Calculated properties

Sc2Co3Al intermetallic (P63/mmc, No. 194), (10-10) face, 13.0 Å thick film
functional: r2SCAN
N(E) within ~0.2 eV of EF: 0.724 states/eV per atom
spin polarization near EF: -20.58 %
maximum spin magnetic moment on a single atom: 1.763 μB

SiSn (I213), (001) surface, 14.3 Å film, hydrogen-capped
functional: r2SCAN+SOC
N(E) within ~0.2 eV of EF: 0.157 states/eV per atom

Pd5Cu2Sb (palladium copper antimonide) (I4/mmm, No. 139), (100) face, 10.1 Å thick film
functional: r2SCAN+SOC
N(E) within ~0.2 eV of EF: 0.419 states/eV per atom

Ag2Al intermetallic (P4/nmm, No. 129), (100) face, 8.6 Å thick film
functional: PBEsol
N(E) within ~0.2 eV of EF: 0.333 states/eV per atom

ScSe (P-6m2), (11-20) surface, 12.6 Å film
functional: PBEsol
N(E) within ~0.2 eV of EF: 1.055 states/eV per atom

TiNbSi4 (C2/m), (100) surface, 13.6 Å film
functional: HSE06
N(E) within ~0.2 eV of EF: 0.440 states/eV per atom

AuSb2S2 (P21/m, No. 11), two-dimensional (2D) nanosheet, 2 monolayers
functional: MS-B86bl
remark: doubtful: the k-mesh, or the interpolation on it, may be too coarse
N(E) within ~0.2 eV of EF: 0.203 states/eV per atom

β-MoGe2, (100) face, 9.9 Å thick film
functional: PBEsol
N(E) within ~0.2 eV of EF: 0.580 states/eV per atom

Zr2Si (P-62m), (10-10) surface, 19.0 Å film
functional: rMS-RPBEl
N(E) within ~0.2 eV of EF: 0.814 states/eV per atom

Y2Pt6Si (yttrium platinum silicide) (C2/m, No. 12)
functional: r2SCAN
N(E) within ~0.2 eV of EF: 0.365 states/eV per atom

Rh2CoSe6 (rhodium cobalt selenide) (C2/m, No. 12), (110) face, 7.2 Å thick film
functional: HSE06
N(E) within ~0.2 eV of EF: 0.273 states/eV per atom

CoAg3Cu2 intermetallic (P3m1, No. 156)
functional: LDA
N(E) within ~0.2 eV of EF: 1.005 states/eV per atom
maximum spin magnetic moment on a single atom: 0.000 μB

Hf5CN4 (C2/m, No. 12), (110) face, 9.1 Å thick film
functional: LDA
N(E) within ~0.2 eV of EF: 0.333 states/eV per atom

Nb3WMo8 intermetallic (Immm, No. 71), (001) face, 4.7 Å thick film
functional: HSE06
N(E) within ~0.2 eV of EF: 1.091 states/eV per atom

CrPtNi3 intermetallic (C2/m, No. 12), (010) face, 7.2 Å thick film
functional: r2SCAN
N(E) within ~0.2 eV of EF: 1.479 states/eV per atom

RhPd4Ni4 intermetallic (I4/mmm, No. 139), (100) face, 7.9 Å thick film
functional: HSE06
remark: doubtful: the cells may be in different spin or electronic states, so their differences needn't come from the stated change
N(E) within ~0.2 eV of EF: 0.287 states/eV per atom
spin polarization near EF: -26.00 %
maximum spin magnetic moment on a single atom: 1.395 μB

ZrIrPdAl intermetallic (F-43m, No. 216)
functional: r2SCAN
N(E) within ~0.2 eV of EF: 0.529 states/eV per atom
Fermi-surface average of vF: 4.912 10⁵ m/s

LaRhSn (P-62m), (10-10) surface, 19.3 Å film
functional: N12
N(E) within ~0.2 eV of EF: 0.739 states/eV per atom

La2NiSn4 intermetallic (Amm2, No. 38), (010) face, 6.8 Å thick film
functional: r2SCAN
N(E) within ~0.2 eV of EF: 0.771 states/eV per atom

NbPd2, (010) film, about 10 Å thick, with Ni for the outermost Pd
functional: PBEsol
N(E) within ~0.2 eV of EF: 1.042 states/eV per atom

HfTi2C2N (I4mm, No. 107), (110) face, 4.4 Å thick film
functional: PBEsol
N(E) within ~0.2 eV of EF: 0.295 states/eV per atom

YRhPdIn intermetallic (F-43m, No. 216), (110) face, 9.4 Å thick film
functional: HISS
N(E) within ~0.2 eV of EF: 0.434 states/eV per atom

CrTaC2 (chromium tantalum carbide) (P4/mmm, No. 123), (110) face, 8.6 Å thick film
functional: r2SCAN+SOC
N(E) within ~0.2 eV of EF: 0.423 states/eV per atom
maximum spin magnetic moment on a single atom: 2.623 μB
largest orbital moment magnitude on any atom: 0.017 μB

Ag3Al4 intermetallic (R-3m, No. 166), (11-20) face, 4.4 Å thick film
functional: r2SCAN
remark: doubtful: the cells may differ in a second way, such as a distortion that only some of them made, so their differences needn't come from the stated change
N(E) within ~0.2 eV of EF: 0.210 states/eV per atom

FeAuSb4 (iron gold antimonide) (P21/c, No. 14), (010) face, 12.8 Å thick film
functional: HSE12
N(E) within ~0.2 eV of EF: 0.244 states/eV per atom
spin polarization near EF: 30.55 %
maximum spin magnetic moment on a single atom: 2.683 μB

ScZrIn intermetallic (P63/mmc, No. 194), (10-10) face, 8.6 Å thick film
functional: rev-vdW-DF2
remark: doubtful: the cells may differ in a second way, such as a distortion that only some of them made, so their differences needn't come from the stated change
N(E) within ~0.2 eV of EF: 1.231 states/eV per atom

Zr2Co2Sn (P4/mbm), (100) surface, 14.2 Å film
functional: PBEsol
N(E) within ~0.2 eV of EF: 0.780 states/eV per atom

CaRuCoAs2 (calcium ruthenium cobalt arsenide) (I-4m2, No. 119), (100) face, 7.9 Å thick film
functional: LDA
N(E) within ~0.2 eV of EF: 0.680 states/eV per atom

YRuRhSn (F-43m), (110) surface, 6.9 Å film
functional: r2SCAN
N(E) within ~0.2 eV of EF: 0.571 states/eV per atom

CrCo2 intermetallic (Cmcm, No. 63)
functional: r2SCAN
N(E) within ~0.2 eV of EF: 1.062 states/eV per atom
G_VRH: 150.3 GPa
VRH-averaged elastic modulus E: 384.8 GPa
ν (Hill average): 0.280
longitudinal wave speed cL in a polycrystal: 7.339 km s⁻¹
transverse wave speed cT in a polycrystalline solid: 4.057 km s⁻¹

W4Mo intermetallic (I4/m, No. 87), (100) face, 3.5 Å thick film
functional: r2SCAN
N(E) within ~0.2 eV of EF: 0.798 states/eV per atom

Pt3Cu4 intermetallic (I4/mmm, No. 139), (001) face, 12.1 Å thick film
functional: PBEsol
N(E) within ~0.2 eV of EF: 0.673 states/eV per atom